First-principles data

Q: What does r²SCAN give for the (v_N–As_N) defect complex in wurtzite GaN (charge state +1)?
A: The Bader charge of Ga (one atom 1.3 Å from the defect's centre) is 0.87 e, the Bader charge of Ga (mean over 2 atoms 2.6 Å from the defect's centre) is 1.42 e, the Bader charge of Ga (mean over 2 atoms 2.8 Å from the defect's centre) is 1.42 e, the Bader charge of N (mean over 2 atoms 2.8 Å from the defect's centre) is -1.59 e, the Bader charge of Ga (one atom 3.3 Å from the defect's centre) is 1.16 e and the Bader charge of N (mean over 2 atoms 3.5 Å from the defect's centre) is -1.59 e.

Task: estimate the r²SCAN result for the (v_Ga–v_As) defect complex in zinc-blende GaAs [F-43m, cubic] (charge -2, atom: Ga with 4 As at 2.41 to 2.48 Å, 3.9 Å from the defect).
Answer: Bader charge of Ga (ground state) 0.63 e and change in the Bader charge of Ga (from the perfect crystal) -0.04 e